DFT results

Task: estimate the DFT (PBEsol) result for the (11-20) surface of CoPd (P-6m2) (5.3 Å film).
Answer: mean distance to the closest neighbouring atom 2.397 Å, vertical distance between the film's topmost and bottommost nuclei 4.120 Å and shortest interatomic distance d_min 2.291 Å

Task: estimate the DFT (PBE) result for a (11-20) slab of CdZnSSe (P3m1) (4.1 Å slab).
Answer: mean distance to the closest neighbouring atom 2.362 Å, vertical distance between the film's topmost and bottommost nuclei 2.422 Å and shortest interatomic distance d_min 2.281 Å

Task: estimate the DFT (PBEsol) result for a (11-20) thin film of InGaN2 (around 8 Å in thickness, indices relative to the ordered structure's axes, outermost In exchanged for Al).
Answer: mean distance to the closest neighbouring atom 1.914 Å, geometric thickness (center to center of the outermost atoms) 6.752 Å and nearest-neighbor distance between a substituted site and the rest of the film 1.801 Å

Task: estimate the DFT (PBEsol) result for a (11-20) slab of TiCrC2 (R-3m) (8.8 Å slab) (remark: doubtful).
Answer: mean distance to the closest neighbouring atom 1.983 Å, vertical distance between the film's topmost and bottommost nuclei 7.486 Å and shortest interatomic distance d_min 1.858 Å

Task: estimate the DFT (PBE) result for the (010) surface of NiAgCu4 (Cm) (5.5 Å film).
Answer: mean distance to the closest neighbouring atom 2.537 Å, vertical distance between the film's topmost and bottommost nuclei 4.018 Å and shortest interatomic distance d_min 2.476 Å

Task: estimate the rev-vdW-DF2 result for a 2D form of WMoSeTe3 (C2/m) (2 ML).
Answer: mean distance to the closest neighbouring atom 2.639 Å, geometric thickness (center to center of the outermost atoms) 10.59 Å and average layer-to-layer distance 6.907 Å

Q: What does DFT (PBEsol) give for a (001) film of HfNi (about 8 Å thick, with Ti for the outermost Hf)?
A: The mean distance to the closest neighbouring atom is 2.455 Å, the geometric thickness (center to center of the outermost atoms) is 5.815 Å and the nearest-neighbor distance between a substituted site and the rest of the film is 2.399 Å.

Q: What does DFT (r2SCAN) give for a (10-10) slab of C14 HfAl2 (P63/mmc) (4.5 Å slab)?
A: The mean distance to the closest neighbouring atom is 2.699 Å, the vertical distance between the film's topmost and bottommost nuclei is 3.313 Å and the shortest interatomic distance d_min is 2.495 Å.

Task: estimate the DFT-LDA result for a (100) slab of MgInAl2Si2 (Pmn21) (7.9 Å slab).
Answer: mean distance to the closest neighbouring atom 2.614 Å, vertical distance between the film's topmost and bottommost nuclei 6.608 Å and shortest interatomic distance d_min 2.481 Å

Task: estimate the DFT (PBE) result for a (11-20) slab of TlVC2 (R3m) (5.2 Å slab).
Answer: mean distance to the closest neighbouring atom 1.963 Å, vertical distance between the film's topmost and bottommost nuclei 4.414 Å and shortest interatomic distance d_min 1.794 Å

Q: What does DFT (PBE) give for a (110) slab of Heusler MnAu2Al (9.0 Å slab)?
A: The mean distance to the closest neighbouring atom is 2.750 Å, the vertical distance between the film's topmost and bottommost nuclei is 6.899 Å and the shortest interatomic distance d_min is 2.734 Å.

Task: estimate the DFT (PBE) result for a (111) slab of L12 PdNi3 (Pm-3m) (4.2 Å slab).
Answer: mean distance to the closest neighbouring atom 2.475 Å, vertical distance between the film's topmost and bottommost nuclei 2.327 Å and shortest interatomic distance d_min 2.438 Å

Q: What does DFT (PBEsol) give for a (0001) slab of alpha-rhodium sesquioxide (4.6 Å slab)?
A: The mean distance to the closest neighbouring atom is 1.922 Å, the vertical distance between the film's topmost and bottommost nuclei is 3.313 Å and the shortest interatomic distance d_min is 1.898 Å.

Task: estimate the DFT (PBE) result for a (110) thin film of potassium silicofluoride (ca. 12 Å thick, outermost fluorine exchanged for bromine).
Answer: mean distance to the closest neighbouring atom 2.048 Å, geometric thickness (center to center of the outermost atoms) 12.52 Å and nearest-neighbor distance between a substituted site and the rest of the film 2.330 Å

Task: estimate the DFT (PBEsol) result for a (010) slab of GeSc2Se2Te2 (Imm2) (5.7 Å slab).
Answer: mean distance to the closest neighbouring atom 2.654 Å, vertical distance between the film's topmost and bottommost nuclei 3.221 Å and shortest interatomic distance d_min 2.542 Å

Q: What does PBE+D3(BJ) give for a 2D form of W2MoS6 (Cm) (1-layer slab)?
A: The mean distance to the closest neighbouring atom is 2.406 Å, the geometric thickness (center to center of the outermost atoms) is 3.149 Å, the unit cell dimension a is 3.159 Å and the unit cell dimension b is 16.41 Å.

Task: estimate the DFT (PBE) result for a (10-10) slab of hcp titanium (12.7 Å slab).
Answer: mean distance to the closest neighbouring atom 2.848 Å, vertical distance between the film's topmost and bottommost nuclei 10.83 Å and shortest interatomic distance d_min 2.830 Å

Task: estimate the DFT (PBE) result for a (111) slab of face-centered cubic iridium (8.9 Å slab).
Answer: mean distance to the closest neighbouring atom 2.704 Å, vertical distance between the film's topmost and bottommost nuclei 6.596 Å and shortest interatomic distance d_min 2.704 Å

Q: What does DFT (PBEsol) give for a (11-20) slab of ScCuS2 (P3m1) (9.3 Å slab)?
A: The mean distance to the closest neighbouring atom is 2.296 Å, the vertical distance between the film's topmost and bottommost nuclei is 7.652 Å and the shortest interatomic distance d_min is 2.199 Å.

Q: What does DFT (r2SCAN) give for a (010) slab of scandium orthotantalate (P-1) (15.3 Å slab)?
A: The mean distance to the closest neighbouring atom is 1.972 Å, the vertical distance between the film's topmost and bottommost nuclei is 14.32 Å and the shortest interatomic distance d_min is 1.892 Å.

Task: estimate the DFT (PBEsol) result for a (100) slab of Co2ZrSi2 (I4/mmm) (3.7 Å slab).
Answer: mean distance to the closest neighbouring atom 2.309 Å, vertical distance between the film's topmost and bottommost nuclei 2.460 Å and shortest interatomic distance d_min 2.214 Å

Q: What does rev-vdW-DF2 give for a 2D form of ReAg2Cl6 (R-3) (2 ML)?
A: The mean distance to the closest neighbouring atom is 2.414 Å, the geometric thickness (center to center of the outermost atoms) is 8.362 Å and the average layer-to-layer distance is 5.470 Å.

Task: estimate the DFT (PBEsol) result for a (11-20) slab of cadmium tin diarsenide (R-3m) (7.9 Å slab).
Answer: mean distance to the closest neighbouring atom 2.706 Å, vertical distance between the film's topmost and bottommost nuclei 6.034 Å and shortest interatomic distance d_min 2.685 Å

Task: estimate the DFT (r2SCAN) result for the (110) surface of half-Heusler NbRuSb (F-43m) (6.6 Å film).
Answer: mean distance to the closest neighbouring atom 2.582 Å, vertical distance between the film's topmost and bottommost nuclei 4.691 Å and shortest interatomic distance d_min 2.499 Å